DFT results

According to r2SCAN+rVV10, Ba2Sr2O7 (Pmma, No. 51) has a bulk modulus K of 74 GPa.

According to r²SCAN, MgS2O7 (Pa-3) has a net magnetic moment μ of 0.0 μB/atom.

At the HSE level, Cu2SiO3 (P6/mmm, No. 191) shows a V/N of 37 Å³/atom.

At the r²SCAN level, FeScB2(101) (Pnma, No. 62) shows a work function φ of 3.3 eV.

At the r²SCAN level, the (310) surface of cerium(IV) silicate (CeSiO4) (I41/amd, No. 141) shows a γ_surf of 1.0 J m-2.

According to r2SCAN+rVV10, PtSr4BO3N (P4/nmm, No. 129) has a V/N of 16 Å³/atom.

At the r2SCAN+rVV10 level, MoBi22LaAs8Se24 (P1, No. 1) shows a calculated band gap of 0.4 eV.

At the GGA-PBEsol level, trinickel diarsenide (Ni3As2) (Pnma, No. 62) shows a formation energy of -0.2 eV/atom.

According to r²SCAN, CdSr2S3(01-12) (P-3m1, No. 164) has a γ_surf of 0.4 J m-2.

At the HSE level, InAs2O6 (Cc, No. 9) shows a V/N of 14 Å³/atom.

At the G0W0@r2SCAN level, Cd7Zn2(OH)Se2S6Cl (P21/m) shows a calculated E_g (G0W0) of 2.57 eV.

At the r²SCAN level, Pd2P (Pa-3, No. 205) shows a net magnetic moment μ of 0.0 μB/atom.

According to r2SCAN+rVV10, La27CsAs26 (Pm-3m, No. 221) has a formation energy of -1.4 eV/atom.

At the HSE level, TiNiTeO6 (P312, No. 149) shows a calculated band gap of 3.9 eV.

According to r²SCAN, cubic Laves phase Ir2Ca has a modulus of elasticity in shear of 73 GPa and a Young modulus of 193 GPa.

At the r²SCAN level, GaNaF4 (Pnma, No. 62) (nonmagnetic calculation) shows a formation energy of -3.0 eV/atom.

At the r²SCAN level, wurtzite boron phosphide shows a formation energy of -0.5 eV/atom. Experimentally, BP (cubic, F-43m) has a formation enthalpy of -27.6 kcal/mol (298 K).

At the GGA-PBEsol level, HfTmN2 (R-3m, No. 166) shows a density of 12.74 g/cm3, a decomposition energy (negative if stable) of -15 meV/atom and a DOS at the Fermi level of 0.21 per eV per atom.

According to r2SCAN+rVV10, Pa3CeC4 (P4/mmm, No. 123) has a modulus of elasticity in shear of 76 GPa and a Young modulus of 197 GPa.

According to r²SCAN, Sc3C2(10-2) (C2/m, No. 12) has a γ_surf of 1.3 J m-2.

According to HSE, TcCuO4 (C2/m, No. 12) has a calculated band gap of 1.5 eV.

According to r²SCAN, Al39Ti19Zr2 (Pmm2, No. 25) has a net magnetic moment μ of 0.0 μB/atom.

According to r2SCAN+rVV10, Be2CaAs2 (Pnma, No. 62) has a formation energy of -0.7 eV/atom.

At the r²SCAN level, Os10Ta3Zr2Sc5(100) (I4/mmm, No. 139) shows a γ_surf of 2.8 J m-2.

According to r²SCAN, TiHf5C6(01-14) (P-3m1, No. 164) has a work function φ of 4.2 eV.

According to HSE, Cu2Pb5SrS7 (P1, No. 1) has a calculated band gap of 1.7 eV.

According to r²SCAN, Zn7Pd16Zr6 (Fm-3m, No. 225) has a net magnetic moment μ of 0.0 μB/atom.

According to HSE, Rb3CaIO6 (R-3c) has a calculated band gap of 3.9 eV.

At the GGA-PBEsol level, Ir4LaCsGe2Si2 (P4/mmm, No. 123) shows a net magnetic moment μ of 0.0 μB/atom.

At the r²SCAN level, Pt2GeSi (P21/c, No. 14) shows a modulus of elasticity in shear of 68 GPa and a Young modulus of 180 GPa.

According to r²SCAN, CsPd2As2 (I4/mmm) has a density of 6.32 g/cm3, a decomposition energy (negative if stable) of 60 meV/atom, an atomisation energy per atom of 3.43 eV/atom and a DOS at the Fermi level of 0.46 per eV per atom.

According to HSE06+D3, N8O15PdP8F48 (Pm, No. 6) has a formation energy of -1.9 eV/atom.